We ran LDA on low cristobalite (SiO2) and found that its energy relative to the C2/c structure is -7.31 meV/atom.